First-principles data

[DFT (PBEsol)] RuCu2Al (space group Fm-3m), on the lattice of ZrCu2Al: mean NN distance = 2.674 Å, mean Ru-site bond distance (CN = 8) = 2.674 Å
[r2SCAN meta-GGA] monoclinic AgIn (space group C2/m, no. 12), under biaxial strain of +3% in the (001) plane, other dimensions fixed: mean NN distance = 2.881 Å, shortest In–X distance (X in the first shell) = 2.881 Å, longest In–X distance (X = first-shell neighbor) = 3.195 Å
[DFT (PBEsol)] Ge3Si3N8 (space group Pm), -3% uniaxial strain along [001], other dimensions held: mean NN distance = 1.754 Å, shortest N–X distance (X in the first shell) = 1.717 Å, longest N–X distance (X = first-shell neighbor) = 1.833 Å
[DFT (PBEsol)] rhombohedral YOF (space group R-3m, no. 166), under biaxial strain of +2.4% in the (0001) plane, other dimensions fixed: mean NN distance = 2.303 Å, shortest F–X distance (X in the first shell) = 2.431 Å, longest F–X distance (X = first-shell neighbor) = 2.725 Å
[DFT (PBEsol)] ZrTiSe4, 2D sheet, biaxial strain ε_∥ = -1%: mean NN distance = 2.568 Å, thickness excluding van der Waals radii = 3.235 Å, shortest Se–X distance (X in the first shell) = 2.553 Å, longest Se–X distance (X = first-shell neighbor) = 2.647 Å
[DFT (PBE)] ZrS2, sheet, on the lattice of PtS2: mean NN distance = 2.549 Å, thickness excluding van der Waals radii = 2.993 Å, mean Zr-site bond distance (CN = 6) = 2.549 Å
[DFT (PBE)] orthorhombic TaNbP2 (space group Imm2, no. 44), +3% [010]/[001] shear strain: mean NN distance = 2.525 Å, shortest Ta–X distance (X in the first shell) = 2.513 Å, longest Ta–X distance (X = first-shell neighbor) = 2.561 Å
[DFT (PBE)] GeSi5C6 (space group P3m1), on the lattice of SnSi5C6: mean NN distance = 1.941 Å, mean Ge-site bond distance (CN = 4) = 1.993 Å
[DFT (PBEsol)] KLaRu2O6 (space group P4/mmm), +1.2% shear strain between [110] and [001]: mean NN distance = 2.089 Å, shortest O–X distance (X in the first shell) = 1.861 Å, longest O–X distance (X = first-shell neighbor) = 1.995 Å
[DFT (PBEsol)] löllingite (FeAs2), lattice fixed to that of RuAs2: mean NN distance = 2.433 Å, mean Fe-site bond distance (CN = 6) = 2.435 Å
[DFT (PBE)] tetragonal SrY2Si2 (space group P4mm, no. 99), lattice fixed to that of SrSc2Si2: mean NN distance = 2.782 Å, mean Y-site bond distance (CN = 4) = 2.817 Å
[DFT (PBEsol)] HfZrS4, sheet, +2.4% uniaxial strain along a shortest lattice vector, other dimensions held: mean NN distance = 2.534 Å, thickness excluding van der Waals radii = 2.858 Å, shortest Hf–X distance (X in the first shell) = 2.522 Å, longest Hf–X distance (X = first-shell neighbor) = 2.545 Å
[DFT (PBE)] rhombohedral Au4Li (space group R-3m, no. 166), under biaxial strain of -1.5% in the (0001) plane, other dimensions fixed: mean NN distance = 2.746 Å, shortest Au–X distance (X in the first shell) = 2.681 Å, longest Au–X distance (X = first-shell neighbor) = 3.049 Å
[DFT (PBEsol)] Ta2NiSe5, 2D sheet: mean NN distance = 2.449 Å, thickness excluding van der Waals radii = 4.334 Å, cell length a = 3.431 Å, b-axis lattice constant = 15.50 Å, mean distance between the Se site and its first-shell neighbors = 2.524 Å
[DFT (PBEsol)] cubic BaSeO4 (space group F-43m, no. 216), lattice fixed to that of BaSO4: mean NN distance = 1.859 Å, mean Se-site bond distance (CN = 4) = 1.632 Å
[DFT (PBEsol)] orthorhombic Ba2CaTi3O9 (space group Cmm2, no. 35), lattice fixed to that of Ba2SrTi3O9: mean NN distance = 2.056 Å, mean Ca-site bond distance (CN = 12) = 2.795 Å
[DFT (PBEsol)] rhombohedral Zn2Ga2C3 (space group R3m, no. 160), lattice fixed to that of Zn2Sn2C3: mean NN distance = 2.109 Å, mean Ga-site bond distance (CN = 4) = 2.186 Å
[DFT (PBE)] rhombohedral MgO2 (space group R-3m, no. 166), +5.4% [1-100]/[0001] shear strain: mean NN distance = 1.688 Å, shortest O–X distance (X in the first shell) = 1.487 Å, longest O–X distance (X = first-shell neighbor) = 1.487 Å
[DFT (PBE)] Co2CS (space group Pmn21), on the lattice of Co2CSe: mean NN distance = 2.005 Å, mean S-site bond distance (CN = 4) = 2.343 Å
[rev-vdW-DF2] monoclinic SnGe7Se5Te3 (space group Pm, no. 6), under biaxial strain of +4.5% in the (001) plane, other dimensions fixed: mean NN distance = 2.655 Å, shortest Se–X distance (X in the first shell) = 2.555 Å, longest Se–X distance (X = first-shell neighbor) = 2.764 Å
[r2SCAN+D3(BJ)] trigonal Se (space group P3121), +2% uniaxial strain along [11-20], other dimensions held: mean NN distance = 2.381 Å, shortest Se–X distance (X in the first shell) = 2.381 Å, longest Se–X distance (X = first-shell neighbor) = 2.383 Å
[r2SCAN meta-GGA] orthorhombic TaIr2WO8 (space group Cmm2, no. 35), lattice fixed to that of TaNb2WO8: mean NN distance = 1.990 Å, mean Ir-site bond distance (CN = 6) = 2.076 Å
[DFT-LDA] cubic AlB3P4 (space group P-43m, no. 215), uniaxial strain ∥ [111]: +4.5%, transverse dimensions constant: mean NN distance = 2.051 Å, shortest Al–X distance (X in the first shell) = 2.236 Å, longest Al–X distance (X = first-shell neighbor) = 2.267 Å
[DFT (PBE)] hexagonal Hf3P2S3 (space group P-62m, no. 189), under biaxial strain of +1% in the (0001) plane, other dimensions fixed: mean NN distance = 2.583 Å, shortest Hf–X distance (X in the first shell) = 2.501 Å, longest Hf–X distance (X = first-shell neighbor) = 2.827 Å